| compound | system | method | remark | net number of Ni atoms deposited per unit area per cycle at 200 °C [atoms/nm²] | net number of Si atoms deposited per unit area per cycle at 200 °C [atoms/nm²] | net number of Ni atoms deposited per unit area per cycle at 300 °C [atoms/nm²] | net number of Si atoms deposited per unit area per cycle at 300 °C [atoms/nm²] |
|---|---|---|---|---|---|---|---|
| NiCl<sub>2</sub>/purge/Si<sub>2</sub>H<sub>6</sub>/purge thermal ALD cycle for Ni<sub>2</sub>Si on δ-Ni<sub>2</sub>Si(100) (Ni-terminated, axes ordered b < a < c) | doses: 10 Pa for 2 s then 100 Pa for 10 s, with 5 s purges | a mean-field microkinetic model on r2SCAN+rVV10//rev-vdW-DF2 (worse than guessing on published processes) | this model missed its lab check; growth from the precursor alone may be false; some by-products' volatility is assumed; saturation is unsure, as dense layers rebuild the surface; unlimited, CVD-like growth from an endless supply of gas, off the film's composition, with solid NiCl2 favoured; the amount may depend on the film's assumed reach | 30 | 61 | 51 | 100 |